Calculated properties

crystal	symmetry	case	theory	result
AlSi₂O₆	C222, orthorhombic	-	revPBE	DOS near E_F (about ±0.2 eV) 0.688 states/eV per atom
Cd₄HgSe₂Te₃	Imm2, orthorhombic	(100) biaxial strain, ε = -1%	PBE	total energy per atom referenced to zero strain 1.274 meV atom⁻¹; mean in-plane stress (negative in compression) -0.611 GPa